Simulation summary

HSE gives Ge at the Al position (GeAl) in cubic NbCo4Al (F-43m, no. 216) (site fraction 1/4) a ΔE_sub of 0.7 eV.

r2SCAN+SOC gives rock-salt ZrN(1 1 0) (9.7 Å thin film) a surface energy γ of 2.8 J/m2.

GAM gives neutral B in an interstitial position (B_i) in tetragonal Pt5Pd (P4/mmm, no. 123) (24-atom supercell) a mean density of states in a window of roughly ±0.4 eV centred on EF of 1.463 states/eV per atom.

BLYP predicts that rhombohedral SrAuAl4Ge2 (R-3m, no. 166) has a mean density of states in a window of roughly ±0.4 eV centred on EF of 0.197 states/eV per atom.

r2SCAN+SOC gives tetragonal Cd2Hg2ZnS5 (I-4m2, no. 119) (remark: doubtful: it includes the strain energy of another functional's geometry) a formation enthalpy of -0.6 eV atom⁻¹.

GGA-PBEsol gives trigonal Ta5NbC3 (P3m1, no. 156) a mean density of states in a window of roughly ±0.4 eV centred on EF of 0.315 states/eV per atom.

LAK predicts that NaI3O8 (P-4) has a calculated maximum bandgap in the neighbourhood of the Fermi energy of 4.024 eV and a calculated energy separation between the highest filled and lowest empty states of 4.024 eV.

GGA-PBEsol gives a (11-20) thin film of Li2TlAsI6 (~11 Å thick, indexed on the ordered crystal's axes) an ionisation energy of 6.1 eV.